Calculated properties

| Crystal | Space group | Functional | Result | observed |
|---|---|---|---|---|
| Y2MgNiO6 | No. 148 | r2SCAN+U | average volume per atom 10.6 Å³/atom | - |
| Nb4WGe3 | I4/mcm | DFT (r2SCAN) | principal EFG component Vzz at the Nb site -2.01 ×10²¹ V/m²; Nb quadrupolar asymmetry parameter ηQ 0.20; absolute value of the nuclear quadrupole coupling constant of niobium 15.6 MHz; highest-frequency Nb NQR line 2.58 MHz; principal EFG component Vzz at the W site -22.6 ×10²¹ V/m²; W quadrupolar asymmetry parameter ηQ 0.00 | - |
| Sm2Pt3Ge5 | No. 72 | DFT (r2SCAN) | average volume per atom 18.9 Å³/atom | - |
| Y12Ni5Al | No. 71 | DFT (r2SCAN) | second-order elastic constant C44 24.4 GPa; second-order elastic constant C55 27.6 GPa; second-order elastic constant C66 19.1 GPa | - |
| Tl2BaCdF6 | No. 14 | DFT (r2SCAN) | principal EFG component Vzz at the Tl site 3.63 ×10²¹ V/m²; Tl quadrupolar asymmetry parameter ηQ 0.86; principal EFG component Vzz at the Ba site -14.8 ×10²¹ V/m²; Ba quadrupolar asymmetry parameter ηQ 0.28; absolute value of the nuclear quadrupole coupling constant of barium 84.6 MHz; highest-frequency Ba NQR line 42.8 MHz | - |
| TiCoPtAl | No. 216 | DFT (r2SCAN) | plasma frequency ωp 1.71 eV; Fermi velocity vF (rms) 2.90 ×10⁵ m/s; figure of merit ρ0λ 49.9 ×10⁻¹⁶ Ω m²; degree of spin polarization of the current 100 % | - |
| FeSnF4 | No. 14 | r2SCAN+U | average Bader charge of Fe 1.60 e; average Bader charge of Sn 1.68 e; average Bader charge of F -0.82 e | - |
| Nb2Ru5Ge | Pbam | DFT (r2SCAN) | calculated E_gap 0.00 eV | - |
| Fr2WI6 | No. 225 | hybrid DFT (HSE06) | largest unsigned sphere-projected magnetic moment among tungsten sites 1.49 μ_B | - |
| La3BiN | P63/mmc | r2SCAN+rVV10 | lightness in the CIE L*a*b* color space 62; CIELAB a* 1; color parameter b* -4; metric chroma C*ab 4 | - |
| ScMg8Au6 | No. 148 | DFT (r2SCAN) | abs. cross section per particle volume (small sphere in water, 400–700 nm) 16 μm²/μm³; abs. cross section per particle volume (small sphere in water, 700–1350 nm) 5.4 μm²/μm³ | - |
| NiAgSb6 | No. 12 | r2SCAN+rVV10 | average Bader charge of Ni -0.23 e; average Bader charge of Ag -0.17 e; average Bader charge of Sb 0.07 e | - |
| Ag(C2H6N2S)(CN) | No. 2 | r2SCAN+rVV10 | average Bader charge of Ag 0.47 e; average Bader charge of C 0.74 e; average Bader charge of N -1.37 e; average Bader charge of H 0.27 e; average Bader charge of S -0.22 e | - |
| UIr2Si2 | No. 139 | DFT (r2SCAN) | largest spin magnetic moment in an atom-centered sphere 2.30 μ_B | UIr2Si2 (CaBe2Ge2 type, P4/nmm): ordered moment 0.1 μB (for U, neutron diffraction) |
| InSnSb | P63mc | hybrid DFT (HSE06) | calculated E_gap 0.00 eV | - |
| As2SeS2 | No. 166 | r2SCAN+rVV10 | calculated E_gap 0.88 eV | As2SeS2 (amorphous): optical gap 2.1 eV |